Computed values

formula  space group  case  method  remark  result
Ca2LaNi  P4mm  (110) surface, 10.0 Å film  HSEsol  -  work function 2.85 eV
ordered Sr0.5Ca0.5Te2  P4/nbm  -  MACE-MPA-0 (machine-learned potential)  -  formation energy -1.12 eV/atom
FeAuZn  P4/nmm  -  PBEsol  -  density of states within about 0.4 eV of the Fermi level 0.639 states/eV per atom; spin polarisation near the Fermi level -13.82 %; largest spin moment on one atom 2.181 μB
HfGe2Si3N8  R-3m  neutral Si antisite on the Ge site (Si(Ge)), 28-atom supercell, referenced to the pure elements  r2SCAN  -  formation energy -1.90 eV
Fe5Ga  C2/m  (010) face, 8.0 Å thick film  HSE06  -  density of states within about 0.2 eV of the Fermi level 0.328 states/eV per atom; spin polarisation near the Fermi level -31.28 %; largest spin moment on one atom 3.171 μB
Mg2CoWO6  R3  substitutional Ni on the Mg site (Ni(Mg)) (site 1 of 2), on 1 of 8 sublattice sites  HSE06  -  calculated widest gap near the Fermi level 3.525 eV; calculated gap between filled and empty levels 3.525 eV; net spin moment of the cell 14 μB; largest spin moment on one atom 2.662 μB
AgCu9  Cmmm  -  PBEsol  -  volume 11.9 Å³/atom
ordered NbWS0.5Te3.5  P3m1  neutral Nb antisite on the W site (Nb(W)) (next to 3 S and 3 Te), 36-atom supercell, referenced to the pure elements  HSE06  doubtful: it includes the strain energy of another functional's geometry  formation energy -1.80 eV
BaAg2BiP  P4/nmm  -  mBEEF  -  density of states within about 0.4 eV of the Fermi level 0.236 states/eV per atom
Ni2As  Fm-3m  substitutional Fe on the Ni site (Fe(Ni)), on 1 of 16 sublattice sites  mBEEF  doubtful  spin polarisation near the Fermi level -8.32 %; net spin moment of the cell 6.111 μB
ordered Hg0.125Zn0.875S0.5Te0.5  P3m1  neutral Zn vacancy (V(Zn)) (site 4 of 7), supercell size: 48 atoms  HSE03  doubtful: the run may have ended in a false, metastable or unconverged electronic or spin state  net spin moment of the cell 0.000 μB; largest spin moment on one atom 0.000 μB
chalcopyrite copper aluminum disulfide  -  substitutional vanadium on the Cu site, on 1 of 10 sublattice sites  HSE06  -  lattice constant a 5.381 Å; lattice constant c 10.42 Å; mean distance from the doped site to its 4 nearest neighbours 2.445 Å; change in volume per atom 0.969 %
Ru2PtNiAl4  P4mm  (110) face, 10.6 Å thick film  HSE06  -  calculated band gap 0.00 eV
La2Zr2O5Te2  I4/mmm  (101) face, 8.1 Å thick film  N12  -  calculated smallest direct gap 1.101 eV
rhombohedral BiAlO3  R3c  Cd substituting for Bi, 1 in 8  HSE06  doubtful: a missing or small moment may come from starting with too little spin, or none  calculated gap between filled and empty levels 0.000 eV
CaLa6Te8  I4/mmm  neutral H interstitial (H(i)), 30-atom supercell, referenced to the pure elements  LDA  doubtful: it includes the strain energy of another functional's geometry  formation energy -0.23 eV